DFT results

crystal	symmetry	experiment	functional	remark	result
brownmillerite Ca2Al2O5	-	density 3480 kg/m³, or 3.48 g/cm³ (orthorhombic, prepared at 2500 MPa, X-ray density)	DFT-HSE06	-	calculated Eg (direct) 5.34 eV; density 3.50 g cm⁻³; energy relative to the most stable decomposition products 13 meV/atom
Ag2CdGeTe2S2	C2	-	DFT-HSE06	-	calculated Eg (direct) 1.04 eV
CsTbMgTe3	Cmcm	-	DFT-HSE06	4f levels left out	calculated Eg (direct) 2.51 eV; calculated Eg (with SOC) 2.16 eV
MnAlCl6	P1	-	DFT-HSE06	-	calculated Eg (direct) 1.92 eV
chalcopyrite CuGaTe2	-	band gap 1.23 eV (chalcopyrite)	DFT-HSE06	-	calculated Eg (direct) 1.32 eV
LaAgTiO4	P4/nmm	-	DFT-r2SCAN	-	calculated Eg (direct) 2.29 eV
BaMg2P2	P-3m1	-	DFT-HSE06	-	calculated Eg (direct) 2.50 eV; calculated Eg (with SOC) 1.76 eV
Ca3InP3	Pnma	-	DFT-HSE06	-	calculated Eg (direct) 1.65 eV; calculated Eg (with SOC) 1.63 eV